DFT results

1. BaCuPO4F (P2_12_12_1): r²SCAN gap slope with pressure -7.4 meV/GPa, calculated gap slope with log volume 0.62 eV, calculated least direct gap slope with log volume 0.66 eV, log moment slope with log volume 0.04, hydrostatic bulk modulus 84.0 GPa
2. Bi2WO6 (Cmc21): r²SCAN gap slope with pressure -74.3 meV/GPa, calculated gap slope with log volume 4.08 eV, calculated least direct gap slope with log volume 3.82 eV, hydrostatic bulk modulus 54.8 GPa
3. NbGaSrO5 (C2/c): r²SCAN gap slope with pressure 15.0 meV/GPa, calculated gap slope with log volume -1.62 eV, calculated least direct gap slope with log volume -1.36 eV, hydrostatic bulk modulus 108 GPa
4. GaNi2SbO6 (R3): r2SCAN+U gap slope with pressure 27.5 meV/GPa, calculated gap slope with log volume -5.57 eV, calculated least direct gap slope with log volume -5.66 eV, log moment slope with log volume 0.07, hydrostatic bulk modulus 202 GPa